DFT results

Calculations on RhCp(CO)2 adsorbed on Rh(111) precovered with 1.9 (Cp) per nm² (simulation cell of 1.57 nm² in the surface plane) with optB88-vdW//rev-vdW-DF2 (remark: the same calculation in rev-vdW-DF2 missed its lab check on clean surfaces; it may split as it lands) yield a change in adsorption energy from the clean surface (positive if weaker) of -0.05 eV.
Calculations on CH3O adsorbed on the (0001) face of ruthenium with an existing adlayer of 1.9 EtCp/nm² (simulation cell of 1.59 nm² in the surface plane) with r2SCAN+rVV10//rev-vdW-DF2 (remark: the same calculation in rev-vdW-DF2 missed its lab check on clean surfaces; the clean surface's cell may differ in width) yield a change in adsorption energy from the clean surface (positive if weaker) of 0.18 eV.
Calculations on Mo(N(CH3)2)4 adsorbed on Mo(110) precovered with 3.4 C2H5 per nm² (simulation cell of 1.75 nm² in the surface plane) with RPBE//rev-vdW-DF2 (remark: the same calculation in rev-vdW-DF2 missed its lab check on clean surfaces; an adsorbed state may be short-lived) yield a change in adsorption energy from the clean surface (positive if weaker) of 2.03 eV.
Calculations on HCO on Ir(111) with 1.9 preadsorbed MeCp ligands per nm² (simulation cell of 1.61 nm² in the surface plane) with rev-vdW-DF2 (remark: this method missed its lab check on clean surfaces; the clean surface's cell may differ in width) yield a change in adsorption energy from the clean surface (positive if weaker) of 0.09 eV.